First-principles data

amorphous gallium-zinc oxide (2:1 Ga:Zn), O atom (bonded to 2 Ga and 1 Zn; 3.43 Å from the defect) at an O vacancy with two H 3.4 and 5.8 Å away (charge +2; as one H on metal and a hydroxyl; the missing O was bonded to 2 Ga and 1 Zn; the metals nearest to the vacant site are Ga at 1.7 Å, Ga at 2.0 Å, Zn at 2.2 Å, Ga at 3.3 Å and Zn at 3.4 Å) by DFT (r2SCAN) (remark: not checked against measurements; a learned potential made the glass; includes a lasting rearrangement of the glass; without the cell's charged background, about 0.2 eV higher per unit of positive charge; with the core hole its sign may differ) => O 1s binding energy shift without final-state effects, relative to the O average in the defect-free film 0.28 eV, initial-state O 1s core-level binding energy shift relative to the same atom in the defect-free structure 0.01 eV
splitting of chemisorbed AlCl2F into adsorbed AlCl2 and a fluorine adatom on Al-terminated NiAl(100) by harmonic transition-state theory on RPBE//rev-vdW-DF2 => log10 kf(200 °C) in s⁻¹ 8.8, log10 kf(300 °C) in s⁻¹ 9.6, log10 kf(400 °C) in s⁻¹ 10.1, log10 of the backward rate constant in site⁻¹ s⁻¹ at 300 °C and unit coverages 8.9, base-10 logarithm of the reactive sticking coefficient at 300 °C 0.0
ferroelectric orthorhombic hafnium oxide, Ti on the Hf site neighboring Mg on the Hf site, charge -1, spin 1/2, about C1 symmetry, nucleus: O with 2 Hf at 2.00 to 2.08 Å and 1 Mg at 2.14 Å, 2.66 Å from the atom with the most spin by r²SCAN on HSE06 geometries (remark: this charge is never the stable one; the electron may be partly the host's own; in a test radical the isotropic part was over 25% off the all-electron value) => ¹⁷O isotropic hyperfine coupling constant -11.1 MHz, A_dip(¹⁷O) (A∥ = A_iso + 2A_dip) -11.0 MHz
AlN(0001) slab with three F adatoms per four first-layer Al atoms, B atom (bonded to 3 Cl, and to F of the surface) of intact adsorbed BCl3, coverage 1.00 per nm² by PBEsol ΔSCF on r²SCAN+rVV10 geometries (remark: not checked against measurements; the slab has an unscreened polarization field; a bond of the surface opens) => B 1s BE shift from B with 3 bonded Cl neighbors in BCl3 vapor 0.42 eV
a-In–Ga–Zn–O with cation ratio In:Ga:Zn = 2:3:1, In atom (bonded to 5 O and 1 H; to 5 O without the defect; 2.01 Å from the defect) at an O vacancy holding one H (charge -1; as H on metal; the missing O was bonded to 1 In and 2 Ga; nearest metals In at 1.8 Å, Ga at 1.8 Å, Ga at 2.4 Å, Zn at 2.8 Å and In at 2.9 Å) by LAK on r²SCAN geometries (remark: such values missed their lab check, which had only other elements; a learned potential made the glass; metals trap two of the electrons, and in HSE06 such forms are almost never as stable as charge +1) => ¹¹⁵In NQCC (C_Q) 110 MHz
amorphous In2O3, O atom (bonded to 3 In; 3.57 Å from the defect) at an O vacancy holding two H (charge 0; as two H on metals; the missing O was bonded to 4 In; nearest metals In at 2.1 Å, In at 2.2 Å, In at 2.4 Å, In at 2.9 Å and In at 3.9 Å) by DFT (r2SCAN) (remark: such values missed their lab check; a learned potential made the glass) => ¹⁷O NMR quadrupolar coupling parameter C_Q 5.55 MHz, EFG asymmetry parameter η 0.58
interstitially incorporated Co in amorphous Y2O3, charge +2, Fermi level at mid-gap, mean over cells' lowest sites by HSE06 on r²SCAN geometries (remark: not checked against measurements; a learned potential made the glass; the glass settled further in some cells) => solution energy relative to a free Co atom -3.67 eV
interstitial C near the interface of HfO2/SiO2 on Si(001) (model 2), 0.1 Å into the amorphous SiO2 from interface 3, the second interface of SiO2 with HfO2, bonded to 2 O + 1 Si at charge +2, bonded to 1 Hf + 1 O + 1 Si at charge -1 by hybrid DFT (HSE06) (remark: one site in one model) => net magnetic moment (spin only) in charge state +2 0.00 μ_B, nearest-neighbor distance of the C atom, to O, charge state +2 1.253 angstrom, IAO partial charge on C (charge state +2) 0.31 e
tetragonal zirconium silicate (ZrSiO4) (I41/amd, no. 141), Y on the Zr site neighboring Y on the Zr site, charge -1, spin 1/2, about Cs symmetry, nucleus: O with 1 Si at 1.61 Å, 1 Y at 2.23 Å and 1 Zr at 2.23 Å, 2.97 Å from the atom with the most spin, mean of 2 alike by hybrid DFT (HSE06) => ¹⁷O isotropic hyperfine coupling constant -3.61 MHz, A_dip(¹⁷O) (A∥ = A_iso + 2A_dip) -4.15 MHz, spin density integrated over the atom's Voronoi cell 0.022 electrons, spin-up minus spin-down s occupation in the atom's PAW sphere 0.001 electrons, integrated p spin density inside the atomic PAW sphere 0.020 electrons
gaseous MnCp(CO)2(PH3)⁺, cation of: dicarbonyl(cyclopentadienyl)(phosphine)manganese by ωB97M-V//ωB97X-D3(BJ) => GS spin multiplicity 2
hydroxylated α-Al2O3(0001), with 15.3 bridging OH per nm², reaction O-H* + O-Co(C5H5)* → (O)2Co* + CpH (later ligand exchange; following O-H* + CoCp2 → O-Co(C5H5)* + CpH; the grafted Co is bonded to one O and two OH of the surface), 1.37 nm² cell by r²SCAN+rVV10 (remark: this method missed its lab check on barriers; a spin crossing wasn't calculated; the path ends above the lowest product, and the step's own rise may be far lower; the reference surface isn't in its lowest form; the surface rearranged as it relaxed) => overall reaction barrier, maximum energy rise from any state to a subsequent state, including product desorption 2.60 eV
Si (001) (2×1 phase, H-capped elsewhere), band of the rock of GeH2 bonded to two Ge (mixed with the motion of the slab's own bonds; rock of GeH3 bonded to Ge; one mode per cell) at the reacting site after the step Ge2H6(g) → Ge2H5* + H* (at the two atoms of one dimer (bare Si and bare Ge)), 2.4 nm² cell by rev-vdW-DF2 (remark: not checked against measurements; the product may have lower forms; less sure, as it couples to atoms that were held) => per-cell infrared absorption intensity for light polarized normal to the surface 0.9 km/mol
CuAu-I ordered InGaAs2 (P-4m2), C on As's site next to Sn on In's site, In and Ga in alternate (001) planes (the real alloy is mostly random), charge 0, Cs symmetry, local vibrational mode: the highest of 3 by DFT (r2SCAN) => fractional contribution of the defect's carbon atom to the kinetic energy of the mode 0.95, fractional contribution to the mode kinetic energy from a Sn neighbour 2.23 Å away from the C of the defect 0.02, angle of the mode eigenvector to the crystallographic c axis at the defect's carbon atom 35 °
gaseous Se2, name: diselenium by G0W0@ωB97X-D3(BJ)//ωB97X-D3(BJ) (remark: not checked against measurements) => binding energy of occupied level 1 counted down from the HOMO, degenerate levels counted once 9.0 eV, binding energy of occupied level 2 counted down from the HOMO, degenerate levels counted once 10.4 eV, binding energy of occupied level 3 counted down from the HOMO, degenerate levels counted once 11.9 eV, binding energy of occupied level 4 counted down from the HOMO, degenerate levels counted once 12.0 eV, binding energy of occupied level 5 counted down from the HOMO, degenerate levels counted once 12.7 eV, binding energy of occupied level 6 counted down from the HOMO, degenerate levels counted once 18.4 eV
monoclinic-phase HfO2(010) between two Pt(111) electrodes, O atom (bonded to 4 Hf at 2.14 to 2.25 Å; 3.6 Å from the defect's centre; 4.2 Å into the monoclinic HfO2(010) from the electrode's outer plane) at F on O's site (2.4 Å into the monoclinic HfO2(010) from the electrode's outer plane) in a stack by PBEsol ΔSCF on r²SCAN geometries (remark: atoms' shifts narrowly missed their lab check; one small model of the interface) => ΔBE (O 1s, same atom, with defect minus without) 0.16 eV, O 1s binding-energy shift excluding final-state screening, vs. the same atom with no defect 0.13 eV, ΔEB^final(O 1s), screening term only, vs. the same atom without the defect 0.03 eV
a bilayer of PtSSe (Se-Pt-S from the bottom) on PtS2 sliding from AbC AcB to AbC BaC stacking, sites lettered from the bottom, anions in capitals, strained to a common lattice by r²SCAN+rVV10 (remark: not checked against measurements) => lattice constant 3.565 angstrom, biaxial strain in the PtS2 layer 1.06 %, biaxial lattice strain of the PtSSe layer (Se-Pt-S upward from the bottom) -1.16 %, magnitude of the dipole-induced potential step across an isolated PtSSe layer on this lattice 0.736 V, change in the vacuum-to-vacuum electric potential difference, top minus bottom -176.0 mV, switchable out-of-plane polarization P_2D (half the absolute change in dipole per area) 0.779 pC/m